Simulation summary

monoclinic Y2SnSe4 (C2/m), electrons as charge carriers / r²SCAN + spin-orbit coupling (remark: The undoped crystal's own electrons and holes change the coefficient by 10 μV/K or more up to 10¹⁸ per cm³ at 900 K, and the second set's often at heavier doping and lower temperature too. Those values hang on the gap, and on giving electrons and holes the same relaxation time. r2SCAN usually makes a gap too narrow. HSE06 gives these bands a gap of 1.20 eV) / (PF/τ)_max (300 K) 16 ×10¹⁰ W/(m K² s) / (PF/τ)_max (600 K) 38 ×10¹⁰ W/(m K² s) / (PF/τ)_max (900 K) 58 ×10¹⁰ W/(m K² s)